crystal; case; functional; remark; piezoelectric constant e33 [C/m²]; piezoelectric constant e31 [C/m²]; piezoelectric constant e15 [C/m²]; piezoelectric constant e31,f of a clamped film [C/m²]
wurtzite AlN with B on 8.33% of the cation sites and Lu on 8.33% of the cation sites; stress-free, one quasi-random Al40B4Lu4N48 cell, single domain; HSE06; not checked against measurements; 1.62; -0.53; -0.30; -1.12
w-ZnO with 8.33% Al and 4.17% compensating vacancies on the cation sublattice; cell and ions relaxed to zero stress, one Zn42Al4O48 SQS cell, single ferroelectric domain; r²SCAN; not checked against measurements; 1.26; -0.59; -0.47; -1.22